Simulation summary

| Compound | Symmetry | Case | Functional | Remark | Result |
|---|---|---|---|---|---|
| ordered Hg$_{0.75}$Cd$_{0.25}$S | Pmn2$_1$ | S on the Hg site, 4b site (0.25, 0.33, 0.5) | hybrid DFT (HSE06) | further charges may be stable | (2+/+) charge transition level above the VBM 0.25 eV; (2+/+) charge transition level below the CBM 0.64 eV; (+/0) charge transition level above the VBM 0.60 eV; (+/0) charge transition level below the CBM 0.29 eV |
| BiSiTe$_3$ | P$\bar{3}$1m | vacant Si site | r2SCAN+rVV10 with HSE06 band edges | further charges may be stable | zero-phonon line (ZPL) for electron capture at q = +2 0.97 eV; Franck–Condon shift for electron capture at charge +2 0.37 eV; average vibrational quantum for electron capture by a centre of charge +2 11 meV; Huang–Rhys factor S (lower bound, electron capture, q = +2) 33.2; classical barrier for nonradiative electron capture in the +2 charge state 0.24 eV; E$_{em}$ (radiative e⁻ capture, initial charge +2) 0.60 eV |
| cubic nickelous oxide | - | neutral vacant Ni site, μ_Ni at the Ni-rich limit | r2SCAN+U | - | formation energy 3.74 eV |
| RbAgSe$_4$ (rubidium silver selenide) | P2$_1$2$_1$2$_1$ | N atom occupying a Se lattice site, 4a (0.14, 0.36, 0.82) | r2SCAN+rVV10 with HSE06 band edges | - | unpaired-electron count n$_{unp}$ at a net charge of +1 0.00; unpaired-electron count n$_{unp}$ at a net charge of 0 1; unpaired-electron count n$_{unp}$ at a net charge of -1 0.00 |